DFT results

Al3Bi2O6Sb (space group C2/m) / MACE-MPA-0 (machine-learned potential) / formation energy -2.04 eV atom⁻¹
Cd4SSeTe2 (space group Amm2) / SCAN (remark: doubtful: it includes the strain energy of another functional's geometry) / formation energy -0.58 eV atom⁻¹